Simulation summary

Q: What does PET-OMat-S (machine-learned potential) give for the neutral Sb vacancy in Pb₂YSbO₆ [No. 12] (40-atom cell, from the pure elements)?
A: The formation energy is 10.00 eV.

Task: estimate the PET-OMat-S (machine-learned potential) result for the (100) surface of LaIrGa3 [I4mm] (6.4 Å film).
Answer: surface energy 1.02 J/m2

Task: estimate the HSE12s result for a slab model of the (101̄1) surface of HfB₂ (hafnium boride) (about 15 Å thick).
Answer: density of states within about 0.2 eV of the Fermi level 0.146 states/eV per atom

Task: estimate the rev-vdW-DF2 result for a Sn dopant on an As site (site 1 of 3) in In₆NP₂As₃ [No. 1] (1 in 12) (remark: doubtful: it includes the strain energy of another functional's geometry).
Answer: substitution energy 1.52 eV

Task: estimate the PBEsol result for a (010)-oriented Ag₂SiTe₃ surface [No. 14] (3.6 Å film).
Answer: surface energy 0.29 J/m2

Q: What does PBEsol give for a (001)-oriented surface of ScMnGe (scandium manganese germanide) [No. 139] (13.4 Å film)?
A: The mean distance to the nearest neighbour is 2.566 Å, the distance between the film's outermost nuclei is 10.80 Å and the shortest distance between two atoms is 2.486 Å.

Q: What does PBEsol give for a (110)-oriented intermetallic Ir₃InAl₂ surface [No. 123] (6.3 Å film)?
A: The density of states within about 0.2 eV of the Fermi level is 0.685 states/eV per atom.

Task: estimate the WC result for a Sn dopant on an Al site in AlYGeO₅ [No. 55] (1 in 4) (remark: doubtful: it includes the strain energy of another functional's geometry).
Answer: substitution energy 6.81 eV

Q: What does r²SCAN give for a Se dopant on an As site in Sr₂SbSnAs [No. 2] (1 in 6)?
A: The calculated widest gap near the Fermi level is 0.296 eV and the calculated gap between filled and empty levels is 0.000 eV.

Q: What does MACE-MPA-0 (machine-learned potential) give for a (100)-oriented surface of ZrMoO₄ (zirconium molybdenum oxide) [No. 65] (10.0 Å film)?
A: The surface energy is 0.80 J/m2.

Q: What does PBEsol give for a (100)-oriented surface of BaS₃ (barium sulfide) [No. 41] (6.8 Å film)?
A: The electron affinity is 3.36 eV.

Task: estimate the r²SCAN result for the (010) surface of SrO2 [C2/c] (5.7 Å film).
Answer: electron affinity 1.03 eV

Task: estimate the PBEsol result for In substituting for Cd (site 1 of 2) in Cd3HgSe2Te2 [Amm2] (16.7% In).
Answer: calculated gap between filled and empty levels 0.000 eV

Q: What does HSE06 give for the (311) surface of ScRh3 [Pm-3m] (7.0 Å film)?
A: The calculated band gap is 0.00 eV.

Q: What does PBEsol give for MgCd₃Hg₃S₇ (magnesium cadmium mercury sulfide) [No. 8]?
A: The shear modulus (Hill average) is 16.80 GPa, the Young's modulus (Hill average) is 46.12 GPa and the Poisson's ratio (Hill average) is 0.372.

Task: estimate the r²SCAN+SOC result for a neutral Sc interstitial in ScCuIn [P63/mmc] (36-atom cell).
Answer: density of states within about 0.4 eV of the Fermi level 0.623 states/eV per atom

Q: What does r²SCAN give for ordered Sr₂Si₀.₇₅Ge₀.₂₅O₄ [No. 1]?
A: The formation energy is -3.19 eV/atom.

Q: What does r²SCAN give for the (001) surface of ZrCuSi [Pnma] (14.4 Å film)?
A: The mean distance to the nearest neighbour is 2.511 Å, the distance between the film's outermost nuclei is 13.52 Å and the shortest distance between two atoms is 2.374 Å.

Q: What does HISS give for a Zn dopant on an Al site in K₂H₂AlOF₅ [No. 63] (1 in 4)?
A: The calculated widest gap near the Fermi level is 7.210 eV, the calculated gap between filled and empty levels is 1.873 eV, the net spin moment of the cell is 1 μB and the largest spin moment on one atom is 0.334 μB.

Q: What does LDA give for intermetallic Zr₂AuAg [No. 139]?
A: The density of states within about 0.4 eV of the Fermi level is 0.963 states/eV per atom.

Q: What does r²SCAN give for a (112̄0)-oriented surface of Cr₄AuGaC₂ (chromium gold gallium carbide) [No. 187] (7.1 Å film) (remark: doubtful)?
A: The work function is 4.11 eV.

Q: What does r²SCAN+SOC give for a (100)-oriented surface of SrIr₂SnSb (strontium iridium tin antimonide) [No. 129] (4.4 Å film) (remark: doubtful: it includes the strain energy of another functional's geometry)?
A: The surface energy is 0.86 J/m2.

Task: estimate the HSE06 result for a (010)-oriented surface of ScWN₃ (scandium tungsten nitride) [No. 11] (5.2 Å film).
Answer: calculated band gap 2.16 eV

Q: What does HSE06 give for the neutral Pt vacancy (4-fold site) in Y₂Pt₃AlSi₄ (yttrium platinum aluminum silicide) [No. 115] (30-atom cell, from the pure elements) (remark: doubtful: it includes the strain energy of another functional's geometry)?
A: The formation energy is 3.58 eV.

Task: estimate the r²SCAN result for a Pb dopant on a Ga site (next to 3 Pd, 2 Pt and 6 Ti) in intermetallic Ti₂PtPdGa₂ [No. 187] (1 in 12).
Answer: substitution energy 1.52 eV

Task: estimate the r²SCAN result for a P dopant on a S site in Ag₃SbS₂Se₂ [No. 5] (1 in 8).
Answer: lattice constant a 13.19 Å, lattice constant b 5.877 Å, lattice constant c 5.912 Å, mean distance from the doped site to its 4 nearest neighbours 2.421 Å and change in volume per atom -0.118 %

Q: What does BLYP give for a neutral Ge interstitial in Ge2Si [C2221] (24-atom cell, Ge-rich) (remark: doubtful: it includes the strain energy of another functional's geometry)?
A: The formation energy is 3.39 eV.

Task: estimate the HSE12 result for stannite Cu2HgGeS4 [I-42m].
Answer: onset of strong absorption (10 per μm) 2.475 eV, reflectance at 589 nm 26.18 %, refractive index at 589 nm 3.054, extinction coefficient at 589 nm 0.336, refractive index at 193 nm 2.275 and extinction coefficient at 193 nm 1.435

Q: What does rigid-ion Morse (force field) give for SrCaTi2O6 [I-42m]?
A: The volume is 11.7 Å³/atom.

Task: estimate the PET-OMat-S (machine-learned potential) result for IrCo₂MoTi₂Si₃ [No. 6].
Answer: formation energy -0.73 eV/atom

Task: estimate the LDA result for the neutral Y vacancy in intermetallic YAg₅ [No. 216] (24-atom cell).
Answer: density of states within about 0.4 eV of the Fermi level 0.469 states/eV per atom

Task: estimate the AM05 result for Ag substituting for Cd (site 3 of 5) in Cd5ZnS5Te [P3m1] (1 in 20) (remark: doubtful: the moment doesn't fit the electron count, so bands are partly filled on this k-mesh).
Answer: net spin moment of the cell 0.552 μB and largest spin moment on one atom 0.046 μB